LAK + Landauer transport predicts that the C atom occupying a grain-boundary interstice in hcp Ru, asymmetric 64° boundary, (8 -9 1 12)/(3 2 -5 -18) (site ranked 3 of 106 from the most stable by a learned potential, 0.8 solute atoms per nm²) (remark: the same calculation in r2SCAN missed its lab check on pure metals' clean boundaries) has a solute-induced increase in specific grain boundary resistance of -0.010 fΩ m², a specific resistance of 0.689 fΩ m², a R̄ (incident from (8 -9 1 12) grain) of 53.4 %, a R̄ (incident from (3 2 -5 -18) grain) of 55.4 % and a Landauer conductance divided by cross-sectional area of 0.7898 ×10¹⁵ S/m².
GGA-PBEsol predicts that monoclinic P21/c ZrO$_2$ doped with 12.5% Ti on the cation sites (clamped to the polar phase's (111) plane at +2% biaxial strain, in its own lowest orientation, one quasi-random Zr28Ti4O64 cell) (remark: not checked against measurements) has a theoretical band gap (counting any defect levels) of 3.13 eV.
r2SCAN+rVV10 gives Cr(acac)3 on a hydroxylated α-Al$_2$O$_3$(0001) slab with 15.3 nm⁻² bridging OH (coverage 0.73 per nm², intact) an O-H(surf)···O hydrogen bond length (shortest, H···O) of 1.99 angstrom, a largest change in d(Cr–O) from the free to the adsorbed molecule of 0.019 angstrom and a largest change in d(C–O) from the free to the adsorbed molecule of 0.016 angstrom.
r²SCAN gives the nitrogen-on-oxygen substitutional defect in InGaZnO$_4$ (amorphous, 3 K/ps cooling) (at an O site originally bonded to Ga at 1.89 Å, Ga at 1.89 Å, Ga at 1.92 Å) (remark: a learned potential made the glass; not checked against measurements, and a related check on crystals missed; one site in one model; includes a lasting rearrangement of the glass) a transition level (+/-) above E$_v$ of 0.76 eV.